formula & case & theory & remark & d$_{min}$(Hf–O) [Å] & maximum Hf–O bond length [Å] & substrate–adsorbate bond distance d(Hf–F) [Å] \\
\hline
OH-terminated m-HfO$_2$(-111) (terminal OH: 2.3 nm⁻², bridging OH: 2.3 nm⁻²) & surface Hf atom (bonded to 6 O, and to F of the adsorbate; 1.6 Å below the adsorbate-free surface's top heavy atom; one of 2 alike) beside intact adsorbed TaF5, surface coverage 0.76 nm⁻² & r2SCAN+rVV10 & partly dissociated, with a bond stretched by over 18%; a bond of the surface opens & 2.00 & 2.35 & 2.13 \\